orthorhombic Zr2CrMnCo2 (Cmcm, No. 63), under biaxial strain of +3% in the (100) plane, other dimensions fixed / HSEsol / computed energy band gap: 0.0 eV
monoclinic Pb2Ge3C (Cm, No. 8), at a pressure of 2 GPa / r2SCAN meta-GGA / computed energy band gap: 0.0 eV
rhombohedral Zr3Se5Te (R3, No. 146) / HSE03 / computed energy band gap: 0.6 eV
orthorhombic HfMo5 (Cmmm, No. 65), with the lattice vectors of VMo5 / HSE06 hybrid DFT / computed energy band gap: 0.0 eV
orthorhombic Nb2WReTe8 (Pmm2, No. 25) / N12 / computed energy band gap: 0.0 eV
trigonal Mg3SiS2F6 (P-3m1, No. 164) / DD-r²SCANH / computed energy band gap: 6.5 eV
antifluorite Mg2C, +2% strain along the [111] axis, no transverse cell relaxation / M06-HF / computed energy band gap: 5.2 eV
trigonal ordered Ta0.5Nb0.5S0.5Se1.5 (P-3m1, No. 164), at a pressure of 8 GPa / HISS / computed energy band gap: 0.0 eV
rhombohedral In2B2N3As (R3m, No. 160) / r2SCAN meta-GGA / computed energy band gap: 0.0 eV
TlSiP (R3m) / OFR2 / computed energy band gap: 0.0 eV
Ru2Al3 (I4/mmm), at 5 GPa / r²SCAN+SOC / computed energy band gap: 0.0 eV
ZrMnCoSn (F-43m) / HSE06 hybrid DFT / computed energy band gap: 1.0 eV
trigonal Sn2MoS2Se4 (P3m1, No. 156) / r²SCAN+rVV10 / computed energy band gap: 0.0 eV
orthorhombic CoSi2 (Pnnm, No. 58) / DFT (PBEsol) / computed energy band gap: 0.0 eV
orthorhombic C2H6Cl5TaTe (Cmc2_1, No. 36) / HSE06+D3(BJ) / computed energy band gap: 2.7 eV
orthorhombic Mo2IrPt5 (Amm2, No. 38), (001) in-plane biaxial strain of -2% / SOGGA / computed energy band gap: 0.0 eV